We ran HSE06 on SnPb4Se5 [R-3m] (-2.4% strain applied along the [1-100] axis) and found that its calculated band-gap energy is 0.29 eV.
We ran r²SCAN on zinc orthotitanate (Zn2TiO4) [P4_322] and found that its calculated band-gap energy is 2.78 eV. As measured, Zn2TiO4 (cubic inverse spinel, Fd-3m) has an optical gap of 3.44 eV (direct Tauc plot, phase assigned within multiphase powder, diffuse reflectance Tauc plot).
When Pb4ZnSe4Te [P3m1] is calculated with HSE06, the calculated band-gap energy is 1.37 eV.
When Mg2Zn4Se5Te [Cm] (biaxially strained by +1% in the (100) plane) is calculated with HSE06, the calculated band-gap energy is 2.04 eV.
When ordered Mo0.5W0.5 [P4/nmm] is calculated with LDA, the calculated band-gap energy is 0.00 eV.
When ZrTiSnS6 [R-3] (ordered, space group R-3, 100% unlike pairs) is calculated with rev-vdW-DF2, the calculated band-gap energy is 0.19 eV.
When Ag4Ni4Bi [I4/mmm] (in the Ag4Cd4Bi lattice) is calculated with HSE12s, the calculated band-gap energy is 0.00 eV.
When ordered Cd0.75Zn0.25Se [P-43m] (in the Cd3ZnS4 lattice) is calculated with HSE06, the calculated band-gap energy is 2.13 eV.
When CsGeSbCl6 [P312] is calculated with GW (G₀W₀@r2SCAN), the calculated band-gap energy is 4.97 eV.
When Co2AgCuAl6 [P3m1] (at 3 GPa) is calculated with HSE06, the calculated band-gap energy is 0.00 eV.
We ran HSE06 on Al3Sb2As [Cmcm] (-2.4% strain applied along the [001] axis) and found that its calculated band-gap energy is 0.00 eV.
We ran OFR2 on MoPd [R-3m] and found that its calculated band-gap energy is 0.00 eV.
When U2RuGa8 [P4/mmm] (+2.4% strain along [001], no Poisson relaxation) is calculated with HSE06 (remark: not the ground state), the calculated band-gap energy is 0.00 eV.
We ran HSE12s on BaIrO2 [Cmcm] and found that its calculated band-gap energy is 0.00 eV.
When In4Sb3Se [Cmmm] is calculated with HSE06, the calculated band-gap energy is 0.00 eV.
We ran PBEsol on LaRu2Si [Cmcm] (at 8 GPa) and found that its calculated band-gap energy is 0.00 eV.
We ran HSE06 on SnSi5Ge6 [P3m1] and found that its calculated band-gap energy is 0.15 eV.
When ordered CdS0.5Se0.25Te0.25 [I-42m] is calculated with B3LYP, the calculated band-gap energy is 1.81 eV.
When Rb2BaIrO4 [P-4m2] is calculated with HSE06, the calculated band-gap energy is 2.35 eV.
We ran HSE06 on ScNb2O6 [P2_1/c] and found that its calculated band-gap energy is 0.00 eV.
When Mn3Si4 [I4/mmm] (FM ordering) is calculated with LDA, the calculated band-gap energy is 0.00 eV.
We ran HSE12s on Mg2PtPd3 [Cmmm] (+0.75% biaxial strain in the (001) plane) and found that its calculated band-gap energy is 0.00 eV.
We ran r2SCAN+rVV10 on WIr2 [C2/m] (in the WCo2 lattice) and found that its calculated band-gap energy is 0.00 eV.
We ran CAM-B3LYP on ordered CuAl0.5In0.5O2 [R-3m] (in the Cu2InGaO4 lattice) and found that its calculated band-gap energy is 5.15 eV.